Formula, Space group, Case, Functional, Remark, Bulk modulus B [GPa], experiment
Cu7Ag, Fm-3m, -, BEEF-vdW, -, 112, -
trigonal Cd2Al2Te5, No. 164, -, MACE-MPA-0+D3(BJ) (machine-learned potential), -, 31, -
tetragonal ordered Ba0.75Ca0.25Te, No. 123, -, r2SCAN, -, 32, -
cubic Co2LiSi, No. 225, fixed Co2FeSi cell, PET-OMat-S (machine-learned potential), -, 116, -
tetragonal Fe3Pt2Pd3, No. 115, -, EAM (force field), -, 215, -
BaIn2, P6/mmm, -, SG4, -, 30, -
tetragonal Hf5Mn4Fe, No. 123, -, r2SCAN, doubtful, 74, -
trigonal Cd6SSe4Te, No. 156, -, MACE-MPA-0 (machine-learned potential), -, 39, -
tetragonal In4AlP3Bi2, No. 119, -, MACE-MPA-0 (machine-learned potential), -, 55, -
hexagonal CsScS2, No. 194, -, MACE-MPA-0 (machine-learned potential), -, 47, -
cubic IrCo, No. 221, -, r2SCAN, not the ground state, 256, -
tetragonal BaRu2BiP, No. 107, -, HSE06, -, 69, -
orthorhombic ZnSiO3, No. 62, -, SevenNet-l3i5+D3(BJ) (machine-learned potential), -, 268, ZnSiO3 (high-pressure P21/c clinopyroxene): bulk modulus 68 GPa (K0 of high-pressure phase)
tetragonal La2Rh4FeP3, No. 115, -, PBEsol, -, 170, -
rhombohedral MnCr2TiSe6, No. 146, -, PET-OMat-S (machine-learned potential), -, 61, -
Hg5SSeTe3, R3m, -, Stillinger-Weber (force field), -, 48, -